| Crystal | Case | Functional | Remark | lg(k/s⁻¹) for the reaction starting from the adsorbed state, 250 °C |
|---|---|---|---|---|
| amorphous HfO2 film surface with an areal OH density of 6.7/nm² | reaction O-[C4H12NSi]* + Hf(NEtMe)4 → O-Hf(NEtMe)3* + [C4H12NSi]NEtMe (Hf(NEtMe)4 = tetrakis(ethylmethylamido)hafnium) at a full inhibitor layer of bis(dimethylamino)dimethylsilane (bound by SiMe2(NMe2)2 + H* → SiC4H12N* + C2H7N; 1.7 per nm²), 1.19 nm² cell, gas at 10 Pa | transition-state theory on HSE06-D3(BJ)//r²SCAN+rVV10 | not checked against measurements; a higher saddle may lie on the way; from a constrained structure, not a true saddle; one patch of a glass that a learned potential made; other bonds change too; the true top may be higher; with estimated vibrations | -8.8 |